Simulation summary

Calculations on substitutional cobalt on the tellurium site (CoTe) in alpha-TeO2 (site fraction 1/8) with r2SCAN yield an a-axis lattice constant of 4.794 angstrom, a c-axis length of 7.706 angstrom, a mean dopant-site bond length (CN = 4) of 1.795 angstrom and a volume change per atom of -2.240 %.

Calculations on HfRh4Zn2Si in P4/mmm with PBEsol yield a density of states within about 0.4 eV of the Fermi energy of 0.245 states/eV per atom.

Calculations on MnCo4Pd in #10 with r2SCAN yield a wavenumber of the lowest-lying optical phonon at the Brillouin zone centre (negative if imaginary) of 64.38 1/cm.

With HSE06, we obtain for ordered Li0.5Na0.5PbBr2.5Cl0.5 in #1 a crystallographic density Dx of 4.659 g/cm^3, a ⟨dNN⟩ of 2.797 angstrom, an a-axis lattice constant of 7.396 angstrom, a b-axis length of 7.418 angstrom, a c-axis length of 7.777 angstrom and an average bond length from Cl to its 4 closest atoms of 2.830 angstrom.

With r2SCAN, we obtain for ordered Hf0.5Ti0.5Cr2 in #216 an a-axis lattice constant of 6.943 angstrom.

With r2SCAN+rVV10, we obtain for a (001)-oriented surface of Y4RhNi in #15 (thickness t = 10.1 Å) a work function φ of 3.02 eV.

With MS-PBEl, we obtain for ordered Ta0.5Nb0.5C in #160 a density of states within about 0.4 eV of the Fermi energy of 0.335 states/eV per atom.

Calculations on Cd4Hg2S5Te in #21 with DD-r2SCANH yield a calculated widest band gap in the vicinity of the Fermi level of 1.480 eV and a calculated electronic gap between occupied and empty levels of 1.480 eV.

Calculations on substitutional ruthenium on the iron site (RuFe) (site 3 of 3) in MnFe3B4 in #25 (site fraction 1/12) with r2SCAN yield a density of states within about 0.4 eV of the Fermi energy of 0.426 states/eV per atom, a spin polarization near the Fermi level of -31.26 %, a net μ_spin per cell of 32.18 μB and a maximum local spin moment of 2.586 μB.

Calculations on half-Heusler CePtBi with MS1 yield an atomic volume of 26.3 Å³/atom.

Calculations on a neutral B-on-Rh antisite (14-fold site) in Mg2Rh5CoB2 in P4/mbm (40-atom cell) with optPBE-vdW yield a density of states within about 0.4 eV of the Fermi energy of 0.569 states/eV per atom, a spin polarization near the Fermi level of -31.56 %, a net μ_spin per cell of 8.951 μB and a maximum local spin moment of 1.987 μB.

With PBEsol, we obtain for Zr2TaGe2 in #127 an atomic volume of 17.9 Å³/atom.